## trigonal Ni2Pd in No. 164
GGA-PBE results
lowest ω_opt(Γ) (< 0 if imaginary): 91.99 cm⁻¹

## monoclinic CrMoSi2 in No. 4
PET-OMat-S (machine-learned potential) results
lowest ω_opt(Γ) (< 0 if imaginary): 143.8 cm⁻¹

## tetragonal SnMg2SiN4 in No. 82
GGA-PBEsol results
lowest ω_opt(Γ) (< 0 if imaginary): 225.7 cm⁻¹
average electronic part of the relative permittivity: 5.223
orientationally averaged refractive index in the long-wavelength limit: 2.285
extraordinary minus ordinary refractive index: 0.093

## orthorhombic Ta2AsP in No. 44
MACE-MPA-0 (machine-learned potential) results
lowest ω_opt(Γ) (< 0 if imaginary): 103.2 cm⁻¹

## monoclinic PbAu2BaO4 in No. 12
MACE-MPA-0 (machine-learned potential) results
lowest ω_opt(Γ) (< 0 if imaginary): 38.73 cm⁻¹

## rhombohedral La2SbBi in No. 166
PET-OMat-S (machine-learned potential) results
lowest ω_opt(Γ) (< 0 if imaginary): 83.11 cm⁻¹

## CoCu2 in Fm-3m
GGA-PBEsol results
lowest ω_opt(Γ) (< 0 if imaginary): 181.7 cm⁻¹

## tetragonal CuAuTi2 in No. 99
GGA-PBEsol results
lowest ω_opt(Γ) (< 0 if imaginary): 135.8 cm⁻¹

## rhombohedral YLaGeI2 in No. 160
PBE+D3(BJ) results
lowest ω_opt(Γ) (< 0 if imaginary): 56.40 cm⁻¹

## hexagonal Hg2SSe in No. 186
Stillinger-Weber (force field) results
lowest ω_opt(Γ) (< 0 if imaginary): 32.80 cm⁻¹

## rhombohedral CdPbSSe in No. 160
GGA-PBEsol results
lowest ω_opt(Γ) (< 0 if imaginary): 63.71 cm⁻¹

## Al4AsSb3 in R3m
PET-OMAD-S (machine-learned potential) results
lowest ω_opt(Γ) (< 0 if imaginary): 42.33 cm⁻¹

## CoAg2Cu in P4mm
EAM (force field) results
lowest ω_opt(Γ) (< 0 if imaginary): 90.84 cm⁻¹

## monoclinic Co4SiGe3 in No. 8
GGA-PBEsol results
lowest ω_opt(Γ) (< 0 if imaginary): 122.7 cm⁻¹

## TaSiC2 in P63mc
MACE-MPA-0 (machine-learned potential) results
lowest ω_opt(Γ) (< 0 if imaginary): 52.47 cm⁻¹

## orthorhombic TiHf3N2 in No. 38
GGA-PBEsol results
lowest ω_opt(Γ) (< 0 if imaginary): 37.85 cm⁻¹

## monoclinic Ni2Fe3 in No. 12
EAM (force field) results
lowest ω_opt(Γ) (< 0 if imaginary): 140.3 cm⁻¹

## rhombohedral AuCoSi4 in No. 166
PET-OMat-S (machine-learned potential) results
lowest ω_opt(Γ) (< 0 if imaginary): 41.97 cm⁻¹

## orthorhombic Al4GaP3As2 in No. 44
PET-MAD-S 1.6 (machine-learned potential) results
lowest ω_opt(Γ) (< 0 if imaginary): 83.24 cm⁻¹

## monoclinic RuCoNa2O4 in No. 12
PET-OMat-S (machine-learned potential) results
lowest ω_opt(Γ) (< 0 if imaginary): 143.0 cm⁻¹

## Hf2ZrCN2 in P-3m1
PET-OMat-S (machine-learned potential) results
lowest ω_opt(Γ) (< 0 if imaginary): 109.9 cm⁻¹

## ZnTiO3 in Pna21
GGA-PBE results
lowest ω_opt(Γ) (< 0 if imaginary): 60.58 cm⁻¹

## monoclinic ZnCdBr4 in No. 12
PET-OMAD-S+D3(BJ) (machine-learned potential) results
lowest ω_opt(Γ) (< 0 if imaginary): 53.59 cm⁻¹

## monoclinic In4TeSeS2 in No. 8
PBE+D3(BJ) results
lowest ω_opt(Γ) (< 0 if imaginary): 38.36 cm⁻¹

## trigonal Pb2K2Si2O7 in No. 147
MACE-MPA-0 (machine-learned potential) results
lowest ω_opt(Γ) (< 0 if imaginary): 42.50 cm⁻¹

## orthorhombic Na2KCl3 in No. 71
WC results
lowest ω_opt(Γ) (< 0 if imaginary): 71.66 cm⁻¹

## HfTaSi in Fmmm
MACE-MPA-0 (machine-learned potential) results
lowest ω_opt(Γ) (< 0 if imaginary): 70.08 cm⁻¹

## Ba2HF3 in R3m
GGA-PBEsol results
lowest ω_opt(Γ) (< 0 if imaginary): 64.56 cm⁻¹

## rhombohedral SnGeSSe in No. 160
PET-OMAD-S (machine-learned potential) results
lowest ω_opt(Γ) (< 0 if imaginary): 67.76 cm⁻¹

## rhombohedral GaInSe2 in No. 160
LDA results
lowest ω_opt(Γ) (< 0 if imaginary): 45.58 cm⁻¹

## In3PSb2 in Imm2
SevenNet-0 (machine-learned potential) results
lowest ω_opt(Γ) (< 0 if imaginary): 42.79 cm⁻¹

## CdSnSb2 in R3m
PET-OMat-S (machine-learned potential) results
lowest ω_opt(Γ) (< 0 if imaginary): 20.47 cm⁻¹